First-principles data

* Ir2CoCuAl4 (space group C222): DFT (r2SCAN) lowest ω_opt(Γ) (< 0 if imaginary) -549.2 cm-1
* GaAl4P3Se3 (space group Pmm2, No. 25): optB88-vdW directional harmonic mean hole mass ⟨1/mh*⟩⁻¹ 0.800 m_e
* ScLiSTe (space group R-3m): PET-OMat-S (machine-learned potential) lowest ω_opt(Γ) (< 0 if imaginary) 59.42 cm-1
* CuCsC2 (space group P4/mmm, No. 123): vdW-DF3-opt2 lowest ω_opt(Γ) (< 0 if imaginary) 27.29 cm-1
* IrMo7 (space group Pm-3, No. 200): DFT (r2SCAN) atomic volume 16 Å^3/atom
* SnPt5 (space group P-62m, No. 189): DFT (LDA) (remark: without LO-TO splitting) top zone-centre optical mode 187 cm-1
* Mg2C (space group Fm-3m), +1.5% biaxial strain in the (001) plane: DFT-PBEsol lowest ω_opt(Γ) (< 0 if imaginary) 353.7 cm-1
* thortveitite-type In2Ge2O7 (space group C2/m, No. 12), +3.6% shear deformation between [100] and [010]: DFT-PBEsol E(ε) − E(0) 2.517 meV/atom, shear component of the stress tensor 1.720 GPa